DFT results

Q: What does detailed balance with unit sticking on r²SCAN+rVV10//rev-vdW-DF2 give for Al(N(CH3)2)(CH3)2 adsorbed on Al-terminated D023-ZrAl3(110) (remark: the same calculation in rev-vdW-DF2 missed its lab check on binding energies; some starts fell apart, so it may be short-lived)?
A: The log10(k_d/s⁻¹) for desorption at 200 °C is -3.3, the log10(k_d/s⁻¹) for desorption at 300 °C is 0.7 and the log10(k_d/s⁻¹) for desorption at 400 °C is 3.4.

Task: estimate the HSE06 on r²SCAN geometries result for an O atom (bonded to 1 Ga and 3 Zn; 3.04 Å from the defect) at interstitial H (charge +1; as a hydroxyl; nearest metals Zn at 2.3 Å, Ga at 2.6 Å, Ga at 2.7 Å, In at 2.9 Å and Zn at 2.9 Å) in amorphous 1:1:4 indium-gallium-zinc oxide (remark: such values missed their lab check; a learned potential made the glass).
Answer: ¹⁷O quadrupole coupling C_Q (eQV_zz/h) 4.14 MHz

Task: estimate the HISS result for a Si vacancy with added 3 H near the interface of HfO2 on Si(001) (top interface HfO2/Si(001), no. 1, 3.1 Å on the Si side) (remark: one site in one model; not checked against measurements).
Answer: E_bind(3 H) referenced to free atoms, positive for binding, q = -1 for both initial and final states 9.18 eV and dissociation energy into 3 free H atoms, Fermi level at the CBM of Si 9.11 eV

Q: What does hybrid DFT (HSE06) give for Zn on Si's site next to interstitial Ni in diamond cubic Si (Fd-3m) (in its lowest form at each charge)?
A: The lowest eigenvalue of the elastic dipole tensor in charge state -1, with the Fermi level at the VBM (positive for lattice expansion) is 1.5 eV, the P_2 (principal elastic dipole components ordered P_1 ≤ P_2 ≤ P_3, positive = expansive), q = -1, E_F = E_VBM is 6.3 eV and the largest eigenvalue of the defect force-dipole tensor at charge -1, with the Fermi level at the valence band edge (positive when the defect expands the lattice) is 8.0 eV.